Relaxed structures from a DFT study of Cr on Ta's site at the 1/2⟨111⟩ edge dislocation in Ta (Im-3m)

They can include metastable forms and reference structures, such as a clean host or a free molecule. Learned potentials proposed many of the starting structures, and made any amorphous part.

The defect in the dipole's cell (CrTa413), relaxed in PBEsol with the first 230 atoms held:
414
Lattice="32.7401 0 0 0.522 27.8847 -2.6796 0 0 8.0389" pbc="T T T"
Ta 11.855 17.828 -1.352
Ta 14.636 17.769 -1.359
Ta 6.124 22.392 -1.351
Ta 14.77 22.425 -1.352
Ta 9.01 22.459 -1.354
Ta 11.891 22.471 -1.352
Ta 20.839 26.683 -1.354
Ta 3.021 26.77 -1.357
Ta 6.016 26.922 -1.368
Ta 8.977 27.024 -1.365
Ta 6.289 17.736 -1.341
Ta 9.064 17.816 -1.35
Ta 17.841 26.846 -1.341
Ta 11.919 27.045 -1.347
Ta 14.866 26.98 -1.337
Ta 6.184 5.792 -0.051
Ta 9.29 5.956 -0.074
Ta 5.526 10.532 -0.064
Ta 8.22 10.731 -0.057
Ta 27.271 0.84 -0.009
Ta 24.329 0.877 -0.025
Ta 30.217 0.892 0.003
Ta 0.45 1.016 0.001
Ta 21.366 0.99 -0.026
Ta 18.372 1.148 -0.014
Ta 3.452 1.175 -0.011
Ta 6.456 1.334 -0.024
Ta 15.372 1.312 -0.002
Ta 9.433 1.44 -0.022
Ta 12.394 1.43 0
Ta 24.4 5.441 -0.013
Ta 27.278 5.415 -0.011
Ta 30.16 5.448 -0.01
Ta 0.31 5.53 -0.017
Ta 21.514 5.519 -0.007
Ta 3.221 5.647 -0.031
Ta 18.609 5.633 0.006
Ta 15.654 5.775 0.022
Ta 16.301 10.52 0.037
Ta 13.612 10.721 0.035
Ta 10.917 10.816 -0.008
Ta 8.166 15.443 -0.017
Ta 13.68 15.44 -0.005
Ta 10.923 15.487 -0.01
Ta 8.097 20.133 -0.005
Ta 13.757 20.134 -0.019
Ta 10.927 20.164 -0.012
Ta 5.075 24.625 -0.025
Ta 16.786 24.638 0.001
Ta 8.014 24.724 -0.022
Ta 13.852 24.733 -0.004
Ta 10.933 24.766 -0.014
Ta 12.561 5.95 0.053
Ta 7.46 8.271 1.176
Ta 10.058 8.4 1.231
Ta 26.304 3.124 1.326
Ta 29.222 3.143 1.336
Ta 23.382 3.18 1.318
Ta 32.152 3.226 1.341
Ta 20.44 3.291 1.316
Ta 2.375 3.358 1.334
Ta 17.459 3.445 1.331
Ta 5.379 3.523 1.317
Ta 14.437 3.62 1.349
Ta 8.407 3.675 1.308
Ta 11.422 3.705 1.332
Ta 2.052 7.918 1.29
Ta 4.8 8.064 1.252
Ta 7.261 13.045 1.297
Ta 10 13.134 1.318
Ta 15.557 17.735 1.316
Ta 7.211 17.77 1.335
Ta 9.994 17.827 1.328
Ta 12.784 17.816 1.326
Ta 7.087 22.419 1.327
Ta 15.732 22.398 1.326
Ta 9.971 22.469 1.326
Ta 12.85 22.462 1.329
Ta 1.018 26.662 1.331
Ta 4.022 26.824 1.318
Ta 18.84 26.792 1.334
Ta 15.854 26.941 1.343
Ta 7.006 26.964 1.311
Ta 9.959 27.041 1.319
Ta 12.899 27.032 1.338
Ta 17.931 8 1.388
Ta 15.235 8.176 1.435
Ta 15.479 12.982 1.357
Ta 12.756 13.113 1.352
Ta 12.629 8.385 1.503
Ta 4.202 5.692 2.644
Ta 7.202 5.856 2.614
Ta 10.363 5.958 2.646
Ta 6.424 10.602 2.617
Ta 9.121 10.777 2.63
Ta 28.251 0.848 2.677
Ta 22.357 0.944 2.652
Ta 25.311 0.855 2.658
Ta 31.204 0.927 2.684
Ta 1.449 1.067 2.677
Ta 19.371 1.094 2.661
Ta 4.454 1.229 2.664
Ta 16.371 1.258 2.674
Ta 7.45 1.376 2.654
Ta 13.385 1.398 2.68
Ta 10.42 1.453 2.664
Ta 25.359 5.426 2.667
Ta 28.238 5.42 2.67
Ta 22.477 5.488 2.669
Ta 31.122 5.47 2.668
Ta 1.277 5.566 2.659
Ta 19.581 5.592 2.681
Ta 16.645 5.724 2.694
Ta 13.601 5.907 2.734
Ta 17.199 10.456 2.713
Ta 14.51 10.66 2.716
Ta 11.815 10.803 2.696
Ta 6.336 15.366 2.664
Ta 14.595 15.405 2.675
Ta 9.084 15.467 2.664
Ta 11.843 15.481 2.672
Ta 6.216 20.083 2.682
Ta 9.04 20.15 2.671
Ta 14.699 20.112 2.657
Ta 11.871 20.161 2.666
Ta 17.771 24.595 2.679
Ta 6.058 24.664 2.655
Ta 8.988 24.746 2.66
Ta 14.828 24.707 2.678
Ta 11.906 24.763 2.67
Ta 8.321 8.349 3.827
Ta 5.696 8.124 3.917
Ta 27.276 3.122 4.009
Ta 21.424 3.248 3.995
Ta 24.357 3.154 4
Ta 30.196 3.165 4.017
Ta 0.395 3.265 4.02
Ta 3.371 3.411 4.008
Ta 18.457 3.39 4.005
Ta 6.389 3.582 3.99
Ta 15.448 3.561 4.022
Ta 9.412 3.696 3.997
Ta 12.428 3.689 4.02
Ta 2.975 7.963 3.957
Ta 10.906 8.393 4.021
Ta 5.456 12.93 3.983
Ta 16.379 12.921 4.033
Ta 8.17 13.087 3.979
Ta 10.92 13.139 4.009
Ta 13.668 13.081 4.038
Ta 8.136 17.797 4.011
Ta 10.925 17.831 4.008
Ta 13.711 17.797 4.004
Ta 5.159 22.36 4.012
Ta 8.049 22.442 4.005
Ta 13.809 22.446 4.009
Ta 16.695 22.367 4.003
Ta 10.931 22.473 4.006
Ta 2.019 26.716 4.007
Ta 19.839 26.737 4.01
Ta 5.021 26.875 3.994
Ta 16.845 26.896 4.022
Ta 7.993 26.998 3.992
Ta 10.939 27.048 4.005
Ta 13.882 27.01 4.021
Ta 18.849 7.953 4.055
Ta 16.126 8.109 4.093
Ta 13.497 8.335 4.184
Ta 26.291 0.843 5.343
Ta 23.344 0.906 5.332
Ta 20.37 1.039 5.337
Ta 17.372 1.202 5.349
Ta 5.456 1.284 5.339
Ta 8.444 1.413 5.335
Ta 26.318 5.417 5.347
Ta 29.198 5.43 5.35
Ta 23.439 5.462 5.347
Ta 32.085 5.498 5.346
Ta 2.246 5.605 5.333
Ta 5.189 5.74 5.317
Ta 8.249 5.922 5.276
Ta 4.627 10.466 5.299
Ta 7.32 10.672 5.3
Ta 10.018 10.806 5.327
Ta 7.25 15.409 5.342
Ta 10.004 15.482 5.346
Ta 12.814 20.15 5.343
Ta 15.638 20.085 5.333
Ta 9.983 20.16 5.349
Ta 4.088 24.581 5.337
Ta 7.038 24.697 5.336
Ta 9.961 24.76 5.342
Ta 29.233 0.866 5.36
Ta 32.195 0.968 5.363
Ta 2.45 1.121 5.352
Ta 11.407 1.449 5.353
Ta 14.378 1.357 5.36
Ta 20.549 5.554 5.356
Ta 17.63 5.677 5.368
Ta 14.644 5.837 5.394
Ta 11.507 5.959 5.377
Ta 15.404 10.589 5.397
Ta 12.712 10.77 5.39
Ta 15.508 15.362 5.352
Ta 12.762 15.465 5.354
Ta 7.156 20.11 5.358
Ta 15.805 24.675 5.359
Ta 12.879 24.753 5.352
Ta 9.189 8.391 6.52
Ta 3.892 8.011 6.624
Ta 6.586 8.191 6.572
Ta 25.331 3.135 6.682
Ta 28.249 3.129 6.692
Ta 22.405 3.211 6.675
Ta 31.172 3.193 6.699
Ta 1.382 3.31 6.697
Ta 19.451 3.338 6.679
Ta 4.373 3.466 6.682
Ta 16.456 3.501 6.696
Ta 7.401 3.637 6.664
Ta 10.419 3.708 6.684
Ta 13.432 3.663 6.708
Ta 19.771 7.909 6.722
Ta 6.357 12.991 6.659
Ta 14.575 13.037 6.719
Ta 9.083 13.117 6.666
Ta 11.839 13.132 6.7
Ta 17.023 8.051 6.76
Ta 14.357 8.252 6.83
Ta 11.758 8.401 6.805
Ta 25.499 17.112 -1.368
Ta 28.162 17.074 -1.387
Ta 22.818 17.298 -1.405
Ta 20.121 17.492 -1.39
Ta 17.396 17.649 -1.373
Ta 26.704 21.887 -1.384
Ta 23.566 22.049 -1.393
Ta 20.582 22.204 -1.372
Ta 17.662 22.33 -1.36
Ta 26.805 26.43 -1.357
Ta 23.838 26.525 -1.364
Ta 30.869 17.225 -1.315
Ta 0.825 17.426 -1.311
Ta 3.538 17.598 -1.325
Ta 29.98 21.974 -1.291
Ta 33.023 22.15 -1.324
Ta 3.222 22.283 -1.339
Ta 29.763 26.473 -1.339
Ta 32.753 26.607 -1.344
Ta 24.72 19.555 -0.18
Ta 22.091 19.772 -0.09
Ta 19.365 19.929 -0.058
Ta 24.496 10.093 -0.011
Ta 27.282 10.064 -0.012
Ta 30.07 10.096 -0.013
Ta 21.733 10.194 0.004
Ta 32.834 10.199 -0.029
Ta 2.825 10.348 -0.048
Ta 19 10.339 0.022
Ta 24.546 14.809 -0.04
Ta 27.287 14.757 -0.013
Ta 30.028 14.807 0.016
Ta 21.838 14.97 -0.034
Ta 32.737 14.968 0.01
Ta 2.703 15.149 0.001
Ta 19.134 15.148 -0.025
Ta 5.422 15.317 -0.013
Ta 16.42 15.313 -0.01
Ta 27.296 19.461 -0.018
Ta 2.484 19.924 0.036
Ta 5.275 20.048 0.007
Ta 16.578 20.051 -0.03
Ta 25.788 24.185 -0.027
Ta 28.795 24.179 0.003
Ta 22.766 24.322 -0.024
Ta 31.821 24.308 0.003
Ta 2.099 24.479 -0.013
Ta 19.755 24.494 -0.008
Ta 32.498 19.765 0.07
Ta 29.87 19.548 0.159
Ta 26.338 7.731 1.329
Ta 29.167 7.742 1.325
Ta 23.51 7.777 1.338
Ta 31.991 7.81 1.313
Ta 26.365 12.413 1.323
Ta 29.116 12.441 1.337
Ta 23.613 12.486 1.321
Ta 31.863 12.529 1.333
Ta 20.886 12.63 1.33
Ta 1.847 12.692 1.32
Ta 18.182 12.8 1.346
Ta 4.553 12.868 1.308
Ta 29.08 17.109 1.341
Ta 23.712 17.23 1.292
Ta 21.019 17.429 1.291
Ta 4.45 17.649 1.35
Ta 18.308 17.6 1.303
Ta 24.596 21.982 1.271
Ta 21.563 22.16 1.304
Ta 4.19 22.322 1.336
Ta 18.63 22.292 1.317
Ta 27.789 26.427 1.332
Ta 24.83 26.483 1.315
Ta 30.757 26.512 1.342
Ta 21.842 26.626 1.322
Ta 20.701 7.871 1.353
Ta 26.415 17.076 1.36
Ta 31.764 17.293 1.384
Ta 1.724 17.489 1.369
Ta 27.864 21.888 1.357
Ta 31.014 22.038 1.374
Ta 1.267 22.195 1.351
Ta 25.58 19.507 2.49
Ta 1.008 10.246 2.645
Ta 3.727 10.406 2.624
Ta 25.45 14.769 2.642
Ta 22.739 14.914 2.647
Ta 22.98 19.706 2.574
Ta 20.282 19.882 2.612
Ta 17.51 20.015 2.644
Ta 25.424 10.078 2.668
Ta 28.212 10.071 2.666
Ta 30.993 10.125 2.661
Ta 22.65 10.153 2.679
Ta 19.906 10.288 2.695
Ta 28.182 14.819 2.712
Ta 30.925 14.854 2.697
Ta 0.895 15.035 2.689
Ta 20.034 15.09 2.652
Ta 3.607 15.207 2.676
Ta 17.325 15.26 2.666
Ta 0.648 19.821 2.741
Ta 3.407 19.969 2.704
Ta 26.793 24.162 2.662
Ta 29.799 24.205 2.689
Ta 23.778 24.264 2.65
Ta 20.753 24.439 2.667
Ta 32.831 24.367 2.677
Ta 3.096 24.531 2.661
Ta 28.127 19.395 2.795
Ta 30.711 19.627 2.808
Ta 27.281 7.729 4.008
Ta 0.189 7.841 3.988
Ta 21.633 7.835 4.026
Ta 24.452 7.757 4.014
Ta 30.11 7.76 4.001
Ta 27.283 12.418 4.006
Ta 24.531 12.455 4.002
Ta 30.035 12.455 4.011
Ta 21.795 12.581 4.005
Ta 32.774 12.583 4.008
Ta 2.751 12.749 3.993
Ta 19.082 12.743 4.021
Cr 27.288 17.046 4.005
Ta 24.702 17.162 3.974
Ta 29.877 17.159 4.04
Ta 21.941 17.363 3.96
Ta 2.624 17.544 4.04
Ta 19.222 17.547 3.977
Ta 5.365 17.694 4.023
Ta 16.481 17.694 3.992
Ta 25.667 21.915 3.955
Ta 22.559 22.109 3.977
Ta 32.025 22.098 4.042
Ta 2.248 22.24 4.025
Ta 19.602 22.249 3.992
Ta 28.774 26.443 4.019
Ta 25.819 26.45 3.996
Ta 22.843 26.572 3.997
Ta 31.752 26.555 4.02
Ta 32.642 17.359 4.059
Ta 28.908 21.912 4.059
Ta 26.464 19.393 5.21
Ta 23.88 19.636 5.212
Ta 26.352 10.069 5.348
Ta 29.141 10.08 5.346
Ta 31.917 10.157 5.336
Ta 1.919 10.295 5.318
Ta 26.392 14.82 5.302
Ta 23.649 14.856 5.318
Ta 20.94 15.036 5.326
Ta 18.231 15.205 5.34
Ta 4.515 15.263 5.35
Ta 21.201 19.828 5.277
Ta 18.444 19.974 5.313
Ta 24.786 24.214 5.327
Ta 21.758 24.382 5.341
Ta 23.573 10.122 5.354
Ta 20.818 10.24 5.368
Ta 18.099 10.396 5.388
Ta 29.123 14.768 5.372
Ta 31.836 14.911 5.368
Ta 1.802 15.09 5.363
Ta 31.609 19.698 5.446
Ta 1.567 19.877 5.406
Ta 4.341 20.011 5.372
Ta 27.789 24.159 5.354
Ta 30.808 24.252 5.367
Ta 1.099 24.424 5.351
Ta 18.76 24.546 5.356
Ta 29.01 19.504 5.522
Ta 25.394 7.74 6.69
Ta 28.224 7.732 6.686
Ta 22.57 7.804 6.701
Ta 31.052 7.781 6.677
Ta 1.122 7.879 6.66
Ta 25.45 12.441 6.675
Ta 28.201 12.413 6.69
Ta 22.705 12.528 6.681
Ta 30.954 12.486 6.693
Ta 0.945 12.633 6.684
Ta 19.985 12.687 6.695
Ta 3.653 12.807 6.669
Ta 17.282 12.86 6.708

The defect in the dipole's cell (CrTa413), relaxed in PBEsol with the first 229 atoms held:
414
Lattice="32.7401 0 0 0.522 27.8847 -2.6796 0 0 8.0389" pbc="T T T"
Ta 11.855 17.828 -1.352
Ta 14.636 17.769 -1.359
Ta 14.77 22.425 -1.352
Ta 9.01 22.459 -1.354
Ta 11.891 22.471 -1.352
Ta 6.016 26.922 -1.368
Ta 8.977 27.024 -1.365
Ta 6.289 17.736 -1.341
Ta 9.064 17.816 -1.35
Ta 11.919 27.045 -1.347
Ta 14.866 26.98 -1.337
Ta 6.184 5.792 -0.051
Ta 9.29 5.956 -0.074
Ta 5.526 10.532 -0.064
Ta 8.22 10.731 -0.057
Ta 6.456 1.334 -0.024
Ta 15.372 1.312 -0.002
Ta 9.433 1.44 -0.022
Ta 12.394 1.43 0
Ta 24.4 5.441 -0.013
Ta 30.16 5.448 -0.01
Ta 0.31 5.53 -0.017
Ta 21.514 5.519 -0.007
Ta 3.221 5.647 -0.031
Ta 18.609 5.633 0.006
Ta 15.654 5.775 0.022
Ta 24.496 10.09 -0.008
Ta 27.282 10.057 -0.012
Ta 30.071 10.093 -0.016
Ta 21.73 10.191 0.004
Ta 32.836 10.195 -0.029
Ta 2.827 10.346 -0.049
Ta 18.999 10.337 0.022
Ta 16.301 10.52 0.037
Ta 13.612 10.721 0.035
Ta 10.917 10.816 -0.008
Ta 5.425 15.317 -0.012
Ta 16.416 15.313 -0.011
Ta 8.166 15.443 -0.017
Ta 13.68 15.44 -0.005
Ta 10.923 15.487 -0.01
Ta 8.097 20.133 -0.005
Ta 13.757 20.134 -0.019
Ta 16.574 20.053 -0.031
Ta 10.927 20.164 -0.012
Ta 8.014 24.724 -0.022
Ta 13.852 24.733 -0.004
Ta 10.933 24.766 -0.014
Ta 12.561 5.95 0.053
Ta 7.46 8.271 1.176
Ta 10.058 8.4 1.231
Ta 20.44 3.291 1.316
Ta 2.375 3.358 1.334
Ta 17.459 3.445 1.331
Ta 5.379 3.523 1.317
Ta 14.437 3.62 1.349
Ta 8.407 3.675 1.308
Ta 11.422 3.705 1.332
Ta 26.337 7.727 1.329
Ta 29.168 7.74 1.324
Ta 23.509 7.775 1.338
Ta 31.992 7.807 1.313
Ta 2.052 7.918 1.29
Ta 4.8 8.064 1.252
Ta 20.884 12.626 1.33
Ta 1.853 12.686 1.319
Ta 18.179 12.797 1.345
Ta 4.556 12.866 1.307
Ta 7.261 13.045 1.297
Ta 10 13.134 1.318
Ta 15.557 17.735 1.316
Ta 7.211 17.77 1.335
Ta 9.994 17.827 1.328
Ta 12.784 17.816 1.326
Ta 7.087 22.419 1.327
Ta 15.732 22.398 1.326
Ta 9.971 22.469 1.326
Ta 12.85 22.462 1.329
Ta 15.854 26.941 1.343
Ta 7.006 26.964 1.311
Ta 9.959 27.041 1.319
Ta 12.899 27.032 1.338
Ta 20.7 7.869 1.353
Ta 17.931 8 1.388
Ta 15.235 8.176 1.435
Ta 15.479 12.982 1.357
Ta 12.756 13.113 1.352
Ta 12.629 8.385 1.503
Ta 4.202 5.692 2.644
Ta 7.202 5.856 2.614
Ta 10.363 5.958 2.646
Ta 1.011 10.242 2.645
Ta 3.728 10.404 2.624
Ta 6.424 10.602 2.617
Ta 9.121 10.777 2.63
Ta 4.454 1.229 2.664
Ta 16.371 1.258 2.674
Ta 7.45 1.376 2.654
Ta 13.385 1.398 2.68
Ta 10.42 1.453 2.664
Ta 25.359 5.426 2.667
Ta 22.477 5.488 2.669
Ta 31.122 5.47 2.668
Ta 1.277 5.566 2.659
Ta 19.581 5.592 2.681
Ta 16.645 5.724 2.694
Ta 13.601 5.907 2.734
Ta 25.423 10.071 2.669
Ta 28.213 10.061 2.667
Ta 30.996 10.12 2.661
Ta 22.649 10.151 2.679
Ta 19.905 10.285 2.695
Ta 17.199 10.456 2.713
Ta 14.51 10.66 2.716
Ta 11.815 10.803 2.696
Ta 17.322 15.259 2.665
Ta 6.336 15.366 2.664
Ta 14.595 15.405 2.675
Ta 9.084 15.467 2.664
Ta 11.843 15.481 2.672
Ta 9.04 20.15 2.671
Ta 14.699 20.112 2.657
Ta 11.871 20.161 2.666
Ta 8.988 24.746 2.66
Ta 14.828 24.707 2.678
Ta 11.906 24.763 2.67
Ta 8.321 8.349 3.827
Ta 5.696 8.124 3.917
Ta 3.371 3.411 4.008
Ta 18.457 3.39 4.005
Ta 6.389 3.582 3.99
Ta 15.448 3.561 4.022
Ta 9.412 3.696 3.997
Ta 12.428 3.689 4.02
Ta 27.281 7.724 4.008
Ta 0.189 7.84 3.988
Ta 21.633 7.833 4.026
Ta 24.45 7.754 4.015
Ta 30.111 7.757 4.001
Ta 2.975 7.963 3.957
Ta 10.906 8.393 4.021
Ta 2.755 12.745 3.994
Ta 19.079 12.739 4.021
Ta 5.456 12.93 3.983
Ta 16.379 12.921 4.033
Ta 8.17 13.087 3.979
Ta 10.92 13.139 4.009
Ta 13.668 13.081 4.038
Ta 16.476 17.695 3.991
Ta 8.136 17.797 4.011
Ta 10.925 17.831 4.008
Ta 13.711 17.797 4.004
Ta 8.049 22.442 4.005
Ta 13.809 22.446 4.009
Ta 10.931 22.473 4.006
Ta 16.845 26.896 4.022
Ta 7.993 26.998 3.992
Ta 10.939 27.048 4.005
Ta 13.882 27.01 4.021
Ta 18.849 7.953 4.055
Ta 16.126 8.109 4.093
Ta 13.497 8.335 4.184
Ta 17.372 1.202 5.349
Ta 5.456 1.284 5.339
Ta 8.444 1.413 5.335
Ta 29.198 5.43 5.35
Ta 23.439 5.462 5.347
Ta 32.085 5.498 5.346
Ta 2.246 5.605 5.333
Ta 5.189 5.74 5.317
Ta 8.249 5.922 5.276
Ta 26.352 10.06 5.348
Ta 29.143 10.073 5.346
Ta 31.918 10.155 5.336
Ta 1.921 10.292 5.318
Ta 4.627 10.466 5.299
Ta 7.32 10.672 5.3
Ta 10.018 10.806 5.327
Ta 18.225 15.203 5.339
Ta 7.25 15.409 5.342
Ta 10.004 15.482 5.346
Ta 12.814 20.15 5.343
Ta 15.638 20.085 5.333
Ta 9.983 20.16 5.349
Ta 7.038 24.697 5.336
Ta 9.961 24.76 5.342
Ta 11.407 1.449 5.353
Ta 14.378 1.357 5.36
Ta 20.549 5.554 5.356
Ta 17.63 5.677 5.368
Ta 14.644 5.837 5.394
Ta 11.507 5.959 5.377
Ta 23.571 10.117 5.355
Ta 20.815 10.236 5.369
Ta 18.097 10.394 5.388
Ta 15.404 10.589 5.397
Ta 12.712 10.77 5.39
Ta 4.518 15.263 5.351
Ta 15.508 15.362 5.352
Ta 12.762 15.465 5.354
Ta 7.156 20.11 5.358
Ta 15.805 24.675 5.359
Ta 12.879 24.753 5.352
Ta 9.189 8.391 6.52
Ta 3.892 8.011 6.624
Ta 6.586 8.191 6.572
Ta 1.382 3.31 6.697
Ta 19.451 3.338 6.679
Ta 4.373 3.466 6.682
Ta 16.456 3.501 6.696
Ta 7.401 3.637 6.664
Ta 10.419 3.708 6.684
Ta 13.432 3.663 6.708
Ta 25.393 7.737 6.691
Ta 28.225 7.728 6.686
Ta 22.569 7.802 6.701
Ta 31.052 7.78 6.677
Ta 1.123 7.877 6.66
Ta 19.771 7.909 6.722
Ta 19.98 12.682 6.695
Ta 3.656 12.804 6.67
Ta 17.279 12.858 6.708
Ta 6.357 12.991 6.659
Ta 14.575 13.037 6.719
Ta 9.083 13.117 6.666
Ta 11.839 13.132 6.7
Ta 17.023 8.051 6.76
Ta 14.357 8.252 6.83
Ta 11.758 8.401 6.805
Ta 25.494 17.125 -1.395
Ta 22.803 17.289 -1.401
Ta 20.106 17.486 -1.395
Ta 17.39 17.649 -1.373
Ta 23.596 22.035 -1.401
Ta 20.589 22.206 -1.373
Ta 17.663 22.332 -1.361
Ta 26.805 26.435 -1.361
Ta 23.838 26.524 -1.37
Ta 20.842 26.68 -1.357
Ta 3.019 26.767 -1.354
Ta 28.182 17.141 -1.328
Ta 30.877 17.22 -1.303
Ta 0.835 17.423 -1.3
Ta 3.545 17.597 -1.321
Ta 26.752 21.976 -1.335
Ta 29.946 21.963 -1.292
Ta 33.012 22.145 -1.318
Ta 3.219 22.283 -1.336
Ta 6.122 22.392 -1.35
Ta 29.758 26.451 -1.326
Ta 32.749 26.598 -1.337
Ta 17.843 26.844 -1.342
Ta 24.699 19.538 -0.19
Ta 22.075 19.769 -0.106
Ta 19.358 19.931 -0.061
Ta 27.271 0.834 -0.01
Ta 24.331 0.872 -0.03
Ta 30.215 0.888 0.007
Ta 0.447 1.012 0.004
Ta 21.369 0.985 -0.03
Ta 18.374 1.146 -0.015
Ta 3.45 1.174 -0.011
Ta 27.278 5.413 -0.011
Ta 24.546 14.809 -0.04
Ta 27.289 14.776 -0.013
Ta 30.028 14.819 0.016
Ta 21.829 14.961 -0.039
Ta 32.744 14.959 0.016
Ta 2.708 15.147 0.001
Ta 19.127 15.144 -0.025
Ta 27.297 19.608 0.013
Ta 2.491 19.926 0.04
Ta 5.278 20.05 0.009
Ta 28.765 24.118 0.042
Ta 25.769 24.207 -0.026
Ta 22.766 24.317 -0.031
Ta 31.815 24.291 0.017
Ta 2.095 24.473 -0.008
Ta 19.76 24.492 -0.012
Ta 5.073 24.623 -0.024
Ta 16.789 24.637 0.001
Ta 32.512 19.762 0.088
Ta 29.89 19.55 0.161
Ta 26.304 3.12 1.326
Ta 29.222 3.139 1.336
Ta 23.384 3.177 1.317
Ta 32.151 3.224 1.341
Ta 26.367 12.416 1.323
Ta 29.119 12.433 1.331
Ta 23.615 12.481 1.321
Ta 31.866 12.526 1.332
Ta 26.394 17.125 1.296
Ta 23.7 17.218 1.282
Ta 21.005 17.425 1.28
Ta 18.3 17.599 1.3
Ta 24.682 21.961 1.251
Cr 27.865 22.029 1.336
Ta 21.579 22.156 1.298
Ta 4.19 22.323 1.339
Ta 18.632 22.293 1.313
Ta 27.791 26.419 1.332
Ta 24.83 26.478 1.313
Ta 30.759 26.506 1.342
Ta 21.845 26.621 1.319
Ta 1.015 26.657 1.334
Ta 4.02 26.822 1.32
Ta 18.843 26.789 1.333
Ta 29.077 17.157 1.37
Ta 31.775 17.283 1.376
Ta 1.737 17.484 1.374
Ta 4.455 17.648 1.351
Ta 30.948 22.014 1.399
Ta 1.256 22.194 1.355
Ta 25.564 19.496 2.515
Ta 22.962 19.701 2.547
Ta 22.357 0.943 2.649
Ta 25.459 14.787 2.646
Ta 22.732 14.899 2.637
Ta 20.028 15.086 2.649
Ta 20.273 19.883 2.605
Ta 17.507 20.017 2.641
Ta 26.837 24.1 2.62
Ta 23.786 24.248 2.636
Ta 25.313 0.848 2.656
Ta 28.252 0.837 2.674
Ta 31.202 0.92 2.685
Ta 1.447 1.064 2.678
Ta 19.372 1.093 2.66
Ta 28.238 5.417 2.67
Ta 28.204 14.784 2.678
Ta 30.937 14.852 2.699
Ta 0.906 15.022 2.691
Ta 3.612 15.204 2.676
Ta 28.145 19.622 2.719
Ta 0.672 19.823 2.748
Ta 3.415 19.97 2.707
Ta 6.215 20.083 2.683
Ta 29.828 24.229 2.69
Ta 20.76 24.433 2.66
Ta 32.834 24.363 2.683
Ta 3.092 24.53 2.665
Ta 17.774 24.593 2.679
Ta 6.056 24.663 2.655
Ta 30.761 19.597 2.833
Ta 24.358 3.149 3.999
Ta 27.276 3.115 4.009
Ta 21.425 3.247 3.995
Ta 30.195 3.161 4.018
Ta 0.395 3.264 4.02
Ta 24.531 12.448 3.999
Ta 27.285 12.413 4.006
Ta 30.036 12.454 4.013
Ta 21.793 12.573 4.006
Ta 32.777 12.574 4.008
Ta 27.291 17.134 3.998
Ta 24.598 17.16 3.962
Ta 21.904 17.359 3.957
Ta 2.64 17.542 4.048
Ta 19.206 17.545 3.971
Ta 5.37 17.695 4.024
Ta 25.676 21.931 3.954
Ta 28.92 21.981 4.013
Ta 22.57 22.101 3.969
Ta 32.011 22.088 4.047
Ta 2.241 22.242 4.027
Ta 19.607 22.25 3.989
Ta 5.157 22.36 4.013
Ta 16.697 22.367 4.003
Ta 25.828 26.429 3.983
Ta 28.778 26.445 4.022
Ta 22.848 26.564 3.991
Ta 31.753 26.555 4.025
Ta 2.018 26.715 4.01
Ta 19.843 26.733 4.007
Ta 5.019 26.874 3.996
Ta 29.978 17.172 4.057
Ta 32.673 17.355 4.06
Ta 23.835 19.619 5.19
Ta 26.292 0.83 5.345
Ta 23.348 0.899 5.331
Ta 20.373 1.036 5.335
Ta 26.319 5.415 5.347
Ta 23.637 14.846 5.316
Ta 26.374 14.776 5.335
Ta 20.929 15.024 5.325
Ta 26.438 19.522 5.26
Ta 21.177 19.831 5.27
Ta 18.435 19.976 5.31
Ta 24.785 24.215 5.322
Ta 27.798 24.181 5.348
Ta 21.766 24.377 5.333
Ta 4.084 24.578 5.34
Ta 29.232 0.859 5.362
Ta 32.196 0.967 5.365
Ta 2.45 1.121 5.353
Ta 29.117 14.796 5.367
Ta 31.843 14.899 5.379
Ta 1.806 15.087 5.365
Ta 1.575 19.879 5.414
Ta 4.343 20.012 5.376
Ta 30.812 24.249 5.376
Ta 1.091 24.421 5.358
Ta 18.766 24.544 5.353
Ta 29.004 19.545 5.49
Ta 31.621 19.691 5.479
Ta 25.331 3.131 6.681
Ta 28.248 3.124 6.692
Ta 22.406 3.208 6.674
Ta 31.171 3.192 6.699
Ta 25.448 12.427 6.68
Ta 28.202 12.419 6.688
Ta 22.702 12.523 6.682
Ta 30.952 12.485 6.693
Ta 0.945 12.63 6.683
